Cl2 Li1 O4 Sb3 (space group #38) (under biaxial strain of +3% in the (100) plane) was studied in HSE06, where its calculated band gap equals 2.9 eV. Within evGW0@r²SCAN, magnesium metasilicate (space group #72) (shear strain of +3.38% between the [001] and [010] directions) is found to have a calculated band gap of 7.6 eV. When unstrained MgSiO3 (enstatite, Pbca) is measured, the band gap is 8.8 eV (300 K, normal-incidence specular reflectance). Hf1 Sn2 Te6 (space group #164) (under biaxial strain of -1% in the (0001) plane) was studied in HSE06+D3(BJ), where its calculated band gap equals 0.0 eV. Mo1 N3 Y1 (space group #40) was studied in LDA, where its calculated band gap equals 1.0 eV.